Q: What does r2SCAN+rVV10 give for monoclinic La2FeS4 [#11]?
A: The magnetic moment per atom is 0.0 μ_B/atom.

Task: estimate the r2SCAN meta-GGA result for tetragonal SrTa3Au [#107] (remark: the magnetic order is undecided).
Answer: magnetic moment per atom 0.1 μ_B/atom

Q: What does r2SCAN meta-GGA give for monoclinic Ta2O4(CO3) [#14]?
A: The magnetic moment per atom is 0.0 μ_B/atom.

Task: estimate the r2SCAN meta-GGA result for hexagonal Zr5Pb3O [#193].
Answer: magnetic moment per atom 0.0 μ_B/atom

Task: estimate the r2SCAN meta-GGA result for Lu3Fe2Si2As [Cmcm].
Answer: magnetic moment per atom 0.0 μ_B/atom

Q: What does r2SCAN meta-GGA give for VPd5 [P4/nmm]?
A: The magnetic moment per atom is 0.0 μ_B/atom.

Q: What does r2SCAN meta-GGA give for Zn2SiO4 [Imma]?
A: The magnetic moment per atom is 0.0 μ_B/atom.

Task: estimate the r2SCAN meta-GGA result for monoclinic Ba2GeO3 [#14].
Answer: magnetic moment per atom 0.0 μ_B/atom